Calculated properties

According to HSE06 on r2SCAN geometries, Fe on Si's site at the Si core of the basal 30° Shockley partial in SiC (space group P63mc) (4H polytype, Burgers vector 1/3⟨1-100⟩, line along ⟨11-20⟩, glide plane (0001), core structure: glide set, with its core atoms paired along the line, one defect per 12.3 Å of line) (remark: the same calculation in r2SCAN missed its lab check in Si) has a binding energy to the dislocation (positive if they attract, Fermi level 0.72 eV above the valence band) of 1.90 eV and a binding energy to the dislocation (positive if they attract, Fermi level 2.96 eV above the valence band) of 0.73 eV.

According to HSE06 on r2SCAN geometries, N substituting for As at the Ga core of a 90° Shockley partial in cubic GaAs (space group F$\bar{4}$3m, #216) (Burgers vector 1/6⟨112⟩, line along ⟨110⟩, glide plane (111), core structure: glide set, with the double-period reconstruction, one defect per 16.0 Å of line) (remark: the same calculation in r2SCAN missed its lab check in Si) has a binding energy to the dislocation (positive if they attract, charge 0) of 0.62 eV.